Relaxed structures from a DFT study of the reaction Rh(acac)(cod)* + O* → Rh(acac)* + cyclo[CH(O)CH2CH2CHCHCH2CH2CH]* on Rh(211) precovered with 7.9 O per nm²

They can include metastable forms and reference structures, such as a clean host or a free molecule. Learned potentials proposed many of the starting structures, and made any amorphous part.

A slab (O14Rh120), relaxed in rev-vdW-DF2 with the first 60 atoms held:
134
Lattice="13.4753 0 0 -2.6951 13.2031 0 0 0 27.5" pbc="T T F"
Rh 6.738 0 6
Rh -0.27 1.32 6
Rh 6.199 2.641 6
Rh -0.808 3.961 6
Rh 5.66 5.281 6
Rh -1.347 6.601 6
Rh 5.121 7.922 6
Rh -1.887 9.242 6
Rh 4.582 10.562 6
Rh -2.426 11.883 6
Rh 2.156 0.44 6.778
Rh 8.624 1.76 6.778
Rh 1.617 3.081 6.778
Rh 8.085 4.401 6.778
Rh 1.078 5.721 6.778
Rh 7.546 7.042 6.778
Rh 0.539 8.362 6.778
Rh 7.007 9.682 6.778
Rh 0 11.002 6.778
Rh 6.468 12.323 6.778
Rh 11.05 0.88 7.556
Rh 4.043 2.2 7.556
Rh 10.511 3.521 7.556
Rh 3.504 4.841 7.556
Rh 9.972 6.161 7.556
Rh 2.965 7.482 7.556
Rh 9.433 8.802 7.556
Rh 2.426 10.122 7.556
Rh 8.894 11.443 7.556
Rh 1.887 12.763 7.556
Rh 0 0 8.334
Rh 6.468 1.32 8.334
Rh -0.539 2.641 8.334
Rh 5.929 3.961 8.334
Rh -1.078 5.281 8.334
Rh 5.39 6.601 8.334
Rh -1.617 7.922 8.334
Rh 4.851 9.242 8.334
Rh -2.156 10.562 8.334
Rh 4.312 11.883 8.334
Rh 8.894 0.44 9.112
Rh 1.887 1.76 9.112
Rh 8.355 3.081 9.112
Rh 1.347 4.401 9.112
Rh 7.816 5.721 9.112
Rh 0.808 7.042 9.112
Rh 7.277 8.362 9.112
Rh 0.27 9.682 9.112
Rh 6.738 11.002 9.112
Rh -0.269 12.323 9.112
Rh 4.312 0.88 9.89
Rh 10.78 2.2 9.89
Rh 3.773 3.521 9.89
Rh 10.241 4.841 9.89
Rh 3.234 6.161 9.89
Rh 9.702 7.482 9.89
Rh 2.695 8.802 9.89
Rh 9.163 10.122 9.89
Rh 2.156 11.443 9.89
Rh 8.624 12.763 9.89
Rh 13.195 1.322 10.63
Rh 5.654 5.256 10.65
Rh 12.116 6.604 10.628
Rh 5.104 7.902 10.642
Rh -1.888 9.249 10.627
Rh 6.197 2.613 10.68
Rh 12.655 3.956 10.654
Rh 4.57 10.528 10.668
Rh 11.042 11.898 10.655
Rh 4.03 13.188 10.66
Rh 2.147 0.454 11.431
Rh 1.599 3.09 11.397
Rh 8.075 4.395 11.421
Rh 1.059 5.729 11.381
Rh 7.541 7.022 11.375
Rh 0.527 8.37 11.405
Rh 6.97 9.682 11.444
Rh -0.03 11.02 11.42
Rh 6.456 12.317 11.405
Rh 8.567 1.744 11.499
Rh 11.025 0.869 12.173
Rh 4.013 2.215 12.193
Rh 10.51 3.532 12.162
Rh 3.502 4.85 12.178
Rh 9.969 6.153 12.18
Rh 2.944 7.476 12.177
Rh 9.43 8.791 12.159
Rh 2.398 10.129 12.156
Rh 8.893 11.455 12.154
Rh 1.867 12.767 12.179
Rh 12.879 2.691 13.032
Rh 5.883 3.891 13.03
Rh -1.062 5.306 13.008
Rh 5.416 6.513 12.977
Rh -1.6 7.936 12.984
Rh 11.297 10.595 12.991
Rh 4.261 11.761 12.993
Rh 4.867 9.142 13.082
Rh 10.739 13.202 13.077
Rh 6.441 1.198 13.168
Rh 1.315 4.532 13.672
Rh 0.797 7.054 13.688
Rh 7.355 8.325 13.716
Rh 0.143 9.701 13.708
Rh 1.847 1.889 13.77
Rh -0.356 12.334 13.755
Rh 8.868 0.361 13.861
Rh 8.361 3.001 13.882
Rh 6.777 10.868 13.873
Rh 7.902 5.686 14.133
Rh 9.286 10.034 14.448
O 0.012 1.445 14.473
Rh 10.823 2.178 14.522
Rh 10.414 4.829 14.532
Rh 9.854 7.557 14.472
Rh 8.67 12.678 14.543
Rh 3.656 3.753 14.615
Rh 3.35 6.468 14.614
O 6.438 6.886 14.65
Rh 2.566 8.96 14.585
O 5.324 11.939 14.633
Rh 4.144 1.129 14.696
O 6.902 4.031 14.684
Rh 2.168 11.613 14.661
O 5.847 0.225 14.856
O 4.3 8.284 14.872
O 1.166 10.021 15.341
O 0.565 12.639 15.439
O 10.075 0.619 15.478
O 2.788 2.231 15.508
O 9.59 3.329 15.505
O 8.034 11.036 15.508
O 9.281 6.108 15.58
O 3.846 5.155 15.841
